{"formula": "reaction in water in which H2O2, acting with HF, oxidizes the Si–Ge bond of Si(OH)3-GeH3 (a molecular model of SiGe)", "case": "microsolvated by 3 additional waters, 1 M etchant with its components preassociated, oxidation via a stepwise route", "xc": "ωB97M-V/C-PCM//B3LYP-D4", "remark": "this method missed its lab check; in ωB97M-V/SMD it lies below a neighboring minimum, so is no barrier from that side", "activation free energy ΔG‡ from the isolated reactants to TS1 at 25 °C (H transfer with formation of the Si-O bond) [kJ mol⁻¹]": 74.2}
{"formula": "the aqueous cleavage of the Si-Si bond of SiH(OSiH3)(SiH3)-SiH3 (a cluster model of silicon's native oxide) by HF2⁻", "case": "3 further explicit waters, etchant at 1 mol/L, associative path", "xc": "r2SCAN-D4/SMD//B3LYP-D4", "remark": "this method missed its lab check; no saddle was found, so a constrained structure stands in for it; in ωB97M-V/SMD it lies below a neighboring minimum, so is no barrier from that side", "first transition-state free energy referenced to the reactants at infinite separation (silicon–fluorine bond formation, 25 °C) [kJ mol⁻¹]": 34.9}